Simulation summary

- Ga8Te7Se5 (Pm), (010) surface: r2SCAN+rVV10 (remark: perhaps lowered by a distortion) specific surface energy 0.5 J m⁻²
- defect chalcopyrite magnesium gallium selenide, (211) surface: r2SCAN+rVV10 specific surface energy 0.7 J m⁻²
- orthorhombic MgBeF4 (Cmcm), (010) surface: r2SCAN+rVV10 specific surface energy 0.7 J m⁻²
- ZnB2Se4 (I-4), (100) surface: r2SCAN+rVV10 specific surface energy 0.7 J m⁻²
- monoclinic ScGa7N8 (Cm), (021) surface: r2SCAN specific surface energy 1.7 J m⁻²
- tetragonal HgGaAlGeAs4 (I-4), (100) surface: r2SCAN specific surface energy 0.6 J m⁻²
- triclinic (C2H6)(CH4)(HCl)2(PCl2F) (P1), (01-1) surface: r2SCAN+rVV10 specific surface energy 0.1 J m⁻²
- KTl2LaS3 (P21/m), (001) surface: r2SCAN+rVV10 specific surface energy 0.2 J m⁻²
- trigonal LiIrSe2 (P-3m1), (0001) surface: r2SCAN+rVV10 specific surface energy 0.6 J m⁻²
- Ta8MoGa2Ge (Cccm), (101) surface: r2SCAN specific surface energy 2.2 J m⁻²
- pyrite-type ruthenium diselenide, (210) surface: r2SCAN specific surface energy 1.3 J m⁻²
- trigonal CsHg2AlTe4 (P3_121), (0001) surface: r2SCAN (remark: may be polar) specific surface energy 0.3 J m⁻²
- trigonal SnMoO2S2 (P3m1), (10-15) surface: r2SCAN+rVV10 (remark: may be polar) specific surface energy 1.2 J m⁻²
- Co3Ga3O8 (R-3m), (02-21) surface: r2SCAN specific surface energy 1.5 J m⁻²
- γ-SeO2 (Pmc21), (101) surface: r2SCAN+rVV10 (remark: perhaps lowered by a distortion) specific surface energy 0.6 J m⁻²
- Hg3BeS4 (I-42m), (102) surface: r2SCAN specific surface energy 0.3 J m⁻²
- triclinic (BF3)(CF4)2(ClO2F) (P1), (211) surface: r2SCAN+rVV10 specific surface energy 0.1 J m⁻²
- orthorhombic LiSrBi (Pnma), (013) surface: r2SCAN+rVV10 specific surface energy 0.7 J m⁻²
- rhombohedral PbBi2O4 (R-3m), (11-23) surface: r2SCAN+rVV10 (remark: perhaps lowered by a distortion) specific surface energy 0.2 J m⁻²
- tetragonal Cs2KSbF6 (I4/m), (001) surface: r2SCAN+rVV10 specific surface energy 0.1 J m⁻²
- tetragonal Ba3Ag2Si2Te8 (I-42d), (100) surface: r2SCAN+rVV10 specific surface energy 0.4 J m⁻²
- trigonal CsScP2Se6 (P312), (0001) surface: r2SCAN+rVV10 specific surface energy 0.2 J m⁻²
- InO (P63/mmc), (20-21) surface: r2SCAN specific surface energy 0.7 J m⁻²
- orthorhombic YZnGa2 (Cmcm), (111) surface: r2SCAN specific surface energy 1.2 J m⁻²
- rhombohedral AlGeSe (R-3m), (0001) surface: r2SCAN+D4 specific surface energy 0.1 J m⁻²
- orthorhombic VSi2 (vanadium disilicide) (F222), (012) surface: r2SCAN specific surface energy 2.1 J m⁻²
- tetragonal In2BrCl2 (P4/mmm), (221) surface: r2SCAN+rVV10 (remark: perhaps lowered by a distortion) specific surface energy 0.0 J m⁻²
- cubic Zr6InSb (Pm-3), (210) surface: r2SCAN specific surface energy 1.6 J m⁻²
- hexagonal LuYO3 (P6_3cm), (21-30) surface: r2SCAN specific surface energy 1.3 J m⁻²
- tetragonal NaAlTe2 (I-42d), (110) surface: r2SCAN+rVV10 specific surface energy 0.4 J m⁻²
- Zn2Ti3O8 (P-1), (10-1) surface: r2SCAN specific surface energy 0.7 J m⁻²
- rhombohedral NaTaO3 (sodium tantalate) (R3c), (11-20) surface: r2SCAN specific surface energy 1.4 J m⁻²